Calculated properties

r2SCAN meta-GGA predicts that a Zn atom (bonded to 4 O; 3.60 Å from the defect) at an O vacancy (charge +2; the missing O was bonded to 3 Ga; nearest metals Ga at 1.6 Å, Ga at 2.1 Å, Ga at 2.7 Å, Ga at 2.7 Å and In at 3.2 Å) in amorphous InGaZnO4 (cooled at 3 K/ps) (remark: such values missed their lab check; a learned potential made the glass; includes a lasting rearrangement of the glass) has a C_Q (e²qQ/h) of ⁶⁷Zn of -13.2 MHz and an EFG asymmetry parameter η of 0.56.

PBEsol on HSE06 geometries gives Ge on Al's site next to Ti on Al's site in wurtzite AlN [P63mc] (charge +1, spin 1/2, about Cs symmetry, nucleus: Al with 4 N at 1.88 to 1.91 Å, 3.02 Å from the atom with the most spin) a ²⁷Al C<sub>Q</sub> of -2.26 MHz and a net spin within the atom's Voronoi cell of 0.006 electrons.

r2SCAN meta-GGA gives a Ga atom (bonded to 4 O; 3.81 Å from the defect) at an O vacancy holding one H (charge +1; as H on metal; the missing O was bonded to 2 Ga and 1 Zn; nearest metals Ga at 1.8 Å, Zn at 2.1 Å, Ga at 2.7 Å, Ga at 3.6 Å and Ga at 3.6 Å) in non-crystalline Ga-Zn oxide of metal composition Ga:Zn = 2:1 (remark: such values missed their lab check; a learned potential made the glass) a ⁷¹Ga QCC (C_Q) of -12.4 MHz and an EFG asymmetry parameter η of 0.55.

r2SCAN with HSE06 band edges gives the point defect Ru<sub>Zn</sub> in ordered Mg<sub>0.25</sub>Zn<sub>0.75</sub>Se [P-43m, No. 215] (ordered alloy) a 0–0 transition energy for electron capture starting from charge state +2 of 2.06 eV, an E<sub>rel</sub> (e⁻ capture at q = +2) of 0.32 eV, an average vibrational quantum for electron capture by a centre of charge +2 of 22 meV, a lower bound on the electron–phonon coupling strength (Huang–Rhys S) for electron capture at defect charge +2 of 14.5, a classical barrier for electron capture by multiphonon emission at a center of charge +2 of 2.35 eV and a luminescence band width at 300 K for capture of an electron by the defect with charge +2 of 0.31 eV.

r2SCAN-D4//ωB97X-D3(BJ) predicts that the homogeneous gas-phase reaction of the Al(N(CH<sub>3</sub>)<sub>2</sub>)3 precursor with Si<sub>2</sub>H<sub>6</sub> (silylated product Al(N(CH<sub>3</sub>)<sub>2</sub>)2(SiH<sub>3</sub>), byproduct SiH<sub>3</sub>N(CH<sub>3</sub>)<sub>2</sub>) (remark: not checked against measurements) has a ΔH‡(298 K) relative to separated reactants on the singlet surface of 42.9 kJ mol⁻¹.

r2SCAN meta-GGA gives non-polar orthorhombic (Pbcn) HfO2 with Mg on 6.25% of the cation sites and Nb on 12.5% of the cation sites (stress-free, one quasi-random Hf26Nb4Mg2O64 cell) (remark: not checked against measurements) a shortest edge length of the pseudo-cubic unit cell of 4.877 Å, an intermediate axis length of the pseudocubic unit cell of 5.196 Å and a longest edge of the pseudocubic cell of 5.724 Å.

r2SCAN+rVV10 gives an O atom (bonded to 2 H, and to Cu of the surface) of intact adsorbed H2O on clean Cu(100) (surface concentration Γ = 0.99 nm⁻²) a length of the O–H bond of 0.97 Å, a d(O–Cu_surf) of 2.18 Å and a vertical distance above the highest heavy atom of the adsorbate-free surface of 2.3 Å.

rev-vdW-DF2 predicts that HCN* on Al/Co-terminated CoAl(110) precovered with 14.3 Al*/nm² (lateral cell area: 0.91 nm²) has a net QTAIM charge on the adsorbate of -2.79 e, an adsorbate-induced work function change of 0.09 eV and a highest harmonic vibrational frequency of the adsorbate of 2946 cm^-1.

r2SCAN meta-GGA gives an O atom (bonded to 2 Ga and 1 Zn; 2.66 Å from the defect) at an O vacancy with one H 2.2 Å away (charge -1; as H on metal; the missing O was bonded to 2 In and 1 Zn; the metals nearest to the vacant site are Zn at 1.7 Å, In at 2.0 Å, In at 2.4 Å, Zn at 2.9 Å and Ga at 3.5 Å) in amorphous In-Ga-Zn oxide (In:Ga:Zn = 2:1:2) (remark: such values missed their lab check; a learned potential made the glass; metals trap two of the electrons, and in HSE06 such forms are almost never as stable as charge +1) a ¹⁷O C_Q of 5.99 MHz and an EFG asymmetry parameter η of 0.61.

PBEsol on HSE06 geometries gives the point defect Al<sub>Si</sub> in ZrSiO<sub>4</sub> [I4<sub>1</sub>/amd, No. 141] (charge +1, spin 1, about C2 symmetry, nucleus: Zr with 8 O at 2.06 to 2.30 Å, 2.22 Å from the atom with the most spin, mean of 2 alike) (remark: a lower, rearranged state exists; not a gapped ground state in this method) a net spin within the atom's Voronoi cell of -0.008 electrons.

r2SCAN+rVV10 predicts that one Cr atom adsorbed on O-covered TiN(111) (1 ML O at the positions of the next N plane) (remark: this method missed its lab check on barriers; an idealized termination) has an adatom migration barrier for hopping in the most favourable direction of 0.171 eV.

RPBE predicts that TiAl [P4/mmm] (L10 structure, under a constant hydrostatic tension of 2 GPa, in tension along [001], other stresses relaxed, stress and strain counted from the hydrostatic state) has a Cauchy stress at 1% tensile strain of 1.12 GPa and a Cauchy stress at 2.5% tensile strain of 2.80 GPa.

r2SCAN ΔSCF on HSE06 geometries predicts that an N atom (bonded to 2 Si at 1.61 Å with an angle of 122°; 3.3 Å from the defect's centre; 6.4 Å into the amorphous Si3N4 from the other interface) at interstitial Si (charge -2; 5.8 Å into the amorphous Si3N4 from the interface) in a stack of Si<sub>3</sub>N<sub>4</sub> capped with SiO<sub>2</sub> (remark: atoms' shifts narrowly missed their lab check; one small model of the interface; includes a wider rearrangement of the stack; a bond of the stack has broken) has a ΔBE (N 1s, same atom, with defect minus without) of -3.34 eV.

r2SCAN on HSE06 geometries gives Fe on Ga's site next to Zn on Ga's site in β-Ga2O3 [C2/m] (charge 0, spin 2, on the Ga site with 4 O at a mean 1.84 Å and the Ga site with 6 O at a mean 2.00 Å, about C1 symmetry, nucleus: O with 2 Ga at 1.85 to 1.94 Å and 1 Fe at 1.96 Å, 1.96 Å from the atom with the most spin) (remark: in a test radical the isotropic part was over 25% off the all-electron value) an a<sub>iso</sub>(¹⁷O) of -20.8 MHz and an anisotropic ¹⁷O hyperfine coupling constant b (A∥ = a + 2b) of -3.02 MHz.

LAK on r2SCAN geometries predicts that an O atom (bonded to 3 Ga; 3.54 Å from the defect) at an O vacancy (charge +2; the missing O was bonded to 3 Ga; nearest metals Ga at 1.9 Å, Ga at 2.1 Å, Ga at 2.4 Å, Ga at 3.1 Å and In at 3.3 Å) in amorphous In-Ga oxide (In:Ga = 1:2) (remark: such values missed their lab check; a learned potential made the glass) has a ¹⁷O C_Q of 4.02 MHz.

PBEsol ΔSCF on r2SCAN+rVV10 geometries gives an N atom (in C5H16NSi, which has no bond to the surface; bonded to H, 2 C and Si; donating an H bond to O) of reacted SiMe3(NMe2) (turned into C5H16NSi (with H from the slab, with no bond to the surface)) on α-quartz SiO<sub>2</sub>(10-10) with 7.6 vicinal silanols per nm² (surface concentration Γ = 0.76 nm⁻²) (remark: not checked against measurements; other products may be lower) a N 1s core-level shift relative to N bonded to 2 C and one Si in gas-phase SiMe3(NMe2) of 2.43 eV.

B2GP-PLYP-D3(BJ)//ωB97X-D3(BJ) predicts that gaseous Ni(CO)3(PMe3) (name: tricarbonyl(trimethylphosphine)nickel) (remark: not checked against measurements; spin-contaminated; the ion is at best metastable) has a VDE (fragmented anion, loosely held together) of 1.14 eV.

r2SCAN+rVV10 on rescaled r2SCAN geometries predicts that the point defect B<sub>i</sub> in molybdenum nitride MoN [Pnma, No. 62] (other low-energy geometry: B_N with the ejected host N off-lattice, B–Mo coordination number 6, B offset 0.07 Å from the nearest ideal N site) (remark: not checked against measurements) has an energy relative to r2SCAN's most stable site (B next to 1 N, host N displaced off the lattice sites), without zero-point energy of 0.09 eV.

HSE06 hybrid DFT gives the S<sub>N</sub>–H<sub>i</sub> complex in c-BN (charge +1, spin 1/2, about Cs symmetry, nucleus: B with 3 N at 1.52 to 1.54 Å and 1 S at 1.78 Å, 2.57 Å from the atom with the most spin) (remark: this charge is never the stable one; in a test radical the isotropic part was over 25% off the all-electron value) an A(¹¹B) principal value (smallest in magnitude) of 15.3 MHz, a boron-11 HFC principal value (second largest in magnitude) of 16.5 MHz, a boron-11 HFC principal value (largest in magnitude) of 22.0 MHz and a core-polarization contribution to the ¹¹B isotropic hyperfine coupling constant of -1.35 MHz.

dielectric-dependent r2SCAN hybrid on r2SCAN geometries gives Re_Si at the 90° Shockley partial in Si [Fd-3m, No. 227] (Burgers vector 1/6⟨112⟩, line along ⟨110⟩, glide plane (111), core structure: glide set, with the double-period reconstruction, one defect per 15.4 Å of line) (remark: the same calculation in r2SCAN missed its lab check) an E<sub>b</sub> to the dislocation (q = -1, E<sub>b</sub> > 0 attractive) of 0.90 eV.

HSE06 on r2SCAN geometries gives an O atom (bonded to 1 Ga and 3 Zn; 2.80 Å from the defect) at an O vacancy holding one H (charge +1; as H on metal; the missing O was bonded to 1 Ga and 3 Zn; nearest metals Zn at 1.6 Å, Ga at 2.3 Å, Zn at 2.5 Å, Ga at 3.0 Å and Zn at 3.2 Å) in amorphous In-Ga-Zn-O (In:Ga:Zn = 1:3:6) (remark: such values missed their lab check; a learned potential made the glass) a ¹⁷O C_Q of 1.90 MHz.

r2SCAN on HSE06 geometries predicts that the Si<sub>N</sub>–Ti<sub>Si</sub> complex in beta-Si<sub>3</sub>N<sub>4</sub> [P6<sub>3</sub>/m, No. 176] (charge +3, spin 1, on the N site with 3 Si at a mean 1.74 Å, about Cs symmetry, nucleus: Si with 4 N at 1.67 to 1.88 Å and 1 Si at 2.50 Å, 2.95 Å from the atom with the most spin) (remark: the isotropic part lacks core polarization) has a ²⁹Si isotropic hyperfine coupling constant of -4.29 MHz and an anisotropic ²⁹Si hyperfine constant b (A∥ = a + 2b) of -0.39 MHz.

r2SCAN+rVV10 gives a shorted capacitor of wurtzite AlN (0001) between Cr(111) electrodes (8 cation planes thick, bcc Cr strained to fit the film, abrupt single-domain model) (remark: not checked against measurements; an electrode reconstructed) an out-of-plane polarization change ΔP<sub>z</sub> from the layered hexagonal phase to the film-center structure at zero field of 136.3 μC cm⁻², an electric displacement D at the film center of 137.3 μC cm⁻² and an out-of-plane strain ε<sub>33</sub> at the film's midplane (reference: bulk at the same in-plane lattice) of 0.1 %.

PBEsol ΔSCF on r2SCAN+rVV10 geometries gives a C atom (in a molecule with no bond to the surface; bonded to 2 H, C and Ru; one of 2 alike) of intact adsorbed (2,4-dimethylpentadienyl)(ethylcyclopentadienyl)ruthenium on hydroxylated α-Al<sub>2</sub>O<sub>3</sub>(0001) termination with 15.3 μ-OH/nm² (surface concentration Γ = 0.73 nm⁻²) (remark: not checked against measurements) a core-level C 1s binding-energy shift (relative to C bonded to 2 H, C and Ru in gaseous Ru(EtCp)(dmpd)) of -1.05 eV.

LAK ΔSCF on r2SCAN geometries gives an In atom (with a share of the trapped electrons; neighbours O at 2.11, 2.15 and 2.17 Å; nearest metal In at 2.71 Å; 2.01 Å from the defect) at an O vacancy with one H 3.7 Å away (charge -1; as H on metal; the missing O was bonded to 2 In and 1 Ga; the metals nearest to the vacant site are In at 2.0 Å, In at 2.0 Å, In at 3.4 Å, In at 3.4 Å and In at 3.5 Å) in amorphous In-Ga oxide (In:Ga = 3:1) (remark: not checked against measurements; a learned potential made the glass; metals trap two of the electrons, and in HSE06 such forms are almost never as stable as charge +1; without the cell's charged background, about 0.2 eV higher per unit of positive charge) a XPS chemical shift ΔE<sub>b</sub> of the In 3d level relative to its mean in the defect-free film of -0.15 eV.

r2SCAN + Landauer transport gives N at the Σ3 (112)[1-10] symmetric tilt grain boundary (coherent twin) in bcc W (interstitial, 8.13 solute atoms per nm²) (remark: this method missed its lab check on pure metals' clean boundaries; may not be converged) an excess specific resistance relative to the clean boundary of 0.413 fΩ m², a specific resistance of 1.41 fΩ m², an electron reflection coefficient R (mean) of 54.1 % and a Landauer conductance per unit cross-sectional area of 0.3844 ×10¹⁵ S/m².

PBEsol on r2SCAN geometries predicts that the point defect Ga<sub>Si</sub> in Ti<sub>3</sub>SiC<sub>2</sub> [P6<sub>3</sub>/mmc, No. 194] (remark: not checked against measurements) has a solution energy of Ga relative to bulk Ga and bulk Si of 0.18 eV.

HSE06 hybrid DFT predicts that oxygen interstitial close to the amorphous SiO<sub>2</sub>/amorphous InGaZnO<sub>4</sub> interface (depth 4.7 Å in a-InGaZnO<sub>4</sub> from interface 1, q = +2: 1 Ga, 1 In and 1 O neighbours, q = -2: 2 Ga and 2 In neighbours) (remark: one site in one model; a metastable level; the glass itself may hold the carrier; includes a wider rearrangement of the stack; the defect moves or rebonds away from this site; not converged with the cell's size; this method missed its lab check) has a defect level (0/-1) above E<sub>V</sub> of a-InGaZnO<sub>4</sub> of 2.57 eV, a (0/-1) charge transition level below the CBM of amorphous InGaZnO<sub>4</sub> of 0.06 eV, a defect level (0/-1) above E<sub>V</sub> of a-SiO<sub>2</sub> of 2.92 eV and a (0/-1) charge transition level below the CBM of amorphous SiO<sub>2</sub> of 4.55 eV.

binary-encounter-Bethe (BEB) theory on G0W0 levels//ωB97X-D3(BJ) gives gaseous GeH3F (name: fluorogermane) (remark: not checked against measurements) a total EI cross section (200 eV) of 4.30 Å², a total EI cross section (500 eV) of 2.60 Å² and a total EI cross section (1000 eV) of 1.59 Å².

r2SCAN meta-GGA gives diffusion of the F<sub>O</sub>-V<sub>O</sub> complex in periclase (MgO) (path: the lowest for long-range travel, charge +3) (remark: the pair may not be bound; not checked against measurements) a migration energy E<sub>m</sub> at ΔV/V<sub>0</sub> = -1.5% (hydrostatic) of 1.708 eV, a migration energy E<sub>m</sub> at ΔV/V<sub>0</sub> = +1.5% (hydrostatic) of 1.524 eV, a minimum hopping barrier among orientations at ε<sub>biaxial</sub> = -2% in the (001) plane of 1.792 eV, a minimum hopping barrier among orientations at ε<sub>biaxial</sub> = +2% in the (001) plane of 1.474 eV, an E<sub>m</sub> under [110] uniaxial stress at -1% strain (most favourable orientation) of 1.578 eV and an E<sub>m</sub> under [110] uniaxial stress at +1% strain (most favourable orientation) of 1.514 eV.

RPBE//r2SCAN+rVV10 predicts that the reaction HCl(g) → HCl(surface, split or whole) on rearranged, initially bare monoclinic ZrO<sub>2</sub>(001) surface at an adsorbed HCl coverage of 2.8 nm⁻² (A = 1.07 nm² per surface cell) (remark: not checked against measurements; a rebuilt layer, which a real surface needn't reach) has a mean reaction energy between zero coverage and this coverage of -1.20 eV and an average reaction energy from 0.9 per nm² to this coverage of -0.86 eV.

r2SCAN meta-GGA gives vacancy-assisted Sn migration in RuTi intermetallic [Pm-3m, No. 221] (substitutional on the Ti site, paired with V_Ti) (remark: this method missed its lab check; an upper bound) an activation energy of diffusion at a fixed vacancy concentration of 2.57 eV.